Calculated properties

According to GGA-PBEsol, the MnFe₂B(101) surface (space group No. 62) has an E_vac − EF of 4.24 eV. At the r2SCAN+rVV10 level, the CoF₂(110) surface (space group No. 60) shows a surface energy per unit area of 0.74 J m⁻². At the r2SCAN+rVV10 level, Ta₃Te₅ (space group No. 11) shows a volumetric mass density of 8.46 g/cm3, an energy relative to competing phases of 52 meV atom⁻¹, an E_coh per atom of 5.06 eV/atom and an electronic DOS g(EF) of 0.38 per eV per atom. According to r²SCAN, LiCu₃Al₄Te₈ (space group No. 81) has a volumetric mass density of 4.93 g/cm3, an energy relative to competing phases of 6 meV atom⁻¹ and an E_coh per atom of 3.39 eV/atom.